Simulation summary

CaRbSbI6 [P312, no. 149] by PBEsol (remark: without LO-TO splitting) → top zone-centre optical mode 189 cm^-1
Ag2SnBr6 (silver tin bromide) [R-3, no. 148], external pressure of 4 GPa by SevenNet-0+D3(BJ) (machine-learned potential) (remark: without LO-TO splitting) → top zone-centre optical mode 212 cm^-1
Sb4Se4BrCl3 [P3m1, no. 156], -1.2% [1-100] uniaxial strain by rVV10 (remark: without LO-TO splitting) → top zone-centre optical mode 209 cm^-1
BSiPN4 [R3, no. 146] by PBEsol (remark: without LO-TO splitting) → top zone-centre optical mode 1366 cm^-1
Sn5Ge4Si [Imm2], +1.5% shear strain between [001] and [100] by r2SCAN (remark: without LO-TO splitting) → top zone-centre optical mode 346 cm^-1
Ti-Sn compound Ti2Sn [P63/mmc, no. 194] by PBEsol (remark: without LO-TO splitting) → top zone-centre optical mode 288 cm^-1
L21 AlCu2Ti, +3% [110] uniaxial strain, lateral dimensions fixed by r2SCAN (remark: without LO-TO splitting) → top zone-centre optical mode 294 cm^-1
LuTaO4 (lutetium tantalum oxide) [P2/c, no. 13] by HSE06 (remark: without LO-TO splitting) → top zone-centre optical mode 832 cm^-1
Ti2SiGeO8 [I-4m2, no. 119] by r2SCAN (remark: without LO-TO splitting) → top zone-centre optical mode 980 cm^-1
PtNi3O6 (platinum nickel oxide) [R3, no. 146], (0001) biaxial strain, ε = +2% by r2SCAN (remark: without LO-TO splitting) → top zone-centre optical mode 618 cm^-1
Be5STe4 [R3m, no. 160] by r2SCAN (remark: without LO-TO splitting) → top zone-centre optical mode 586 cm^-1
Mg-Au-Zn-In compound MgAu2ZnIn [P3m1, no. 156] by r2SCAN (remark: without LO-TO splitting) → top zone-centre optical mode 266 cm^-1
BiSeCl [Pmmn, no. 59] by HSE06+D3 (remark: without LO-TO splitting) → top zone-centre optical mode 222 cm^-1
Ga2PAs [P3m1, no. 156] by r2SCAN (remark: without LO-TO splitting) → top zone-centre optical mode 380 cm^-1
cubic perovskite SnCaO3 [Pm-3m, no. 221] by r2SCAN (remark: without LO-TO splitting) → top zone-centre optical mode 757 cm^-1
Os4Al3Si [P4/mmm] by HISS (remark: without LO-TO splitting) → top zone-centre optical mode 392 cm^-1
AuGaTe2 (gold gallium telluride) [P3m1, no. 156] by r2SCAN+rVV10 (remark: without LO-TO splitting) → top zone-centre optical mode 250 cm^-1
BaCa3Te4 (barium calcium telluride) [Cmmm, no. 65] by r2SCAN (remark: without LO-TO splitting) → top zone-centre optical mode 201 cm^-1
AlIn6As6Sb [R3m, no. 160], keeping the In6AlP6Sb lattice by MACE-MPA-0 (machine-learned potential) (remark: without LO-TO splitting) → top zone-centre optical mode 358 cm^-1
NaCdAs (sodium cadmium arsenide) [P-6m2, no. 187] by LDA (remark: without LO-TO splitting) → top zone-centre optical mode 219 cm^-1
CClF3 [Cmc21, no. 36], external pressure of 6 GPa by HSE06+D3 (remark: without LO-TO splitting) → top zone-centre optical mode 1215 cm^-1
Ti-W-Ni compound Ti2WNi [Fm-3m, no. 225], +1.5% [001] uniaxial strain, lateral dimensions fixed by MACE-MPA-0 (machine-learned potential) (remark: without LO-TO splitting) → top zone-centre optical mode 191 cm^-1
Au-Al compound AuAl [Pm-3m, no. 221], keeping the PdAl lattice by r2SCAN (remark: without LO-TO splitting) → top zone-centre optical mode 240 cm^-1
Sc2CF2 [R-3m, no. 166], (0001) biaxial strain, ε = +1.5% by rVV10 (remark: without LO-TO splitting) → top zone-centre optical mode 632 cm^-1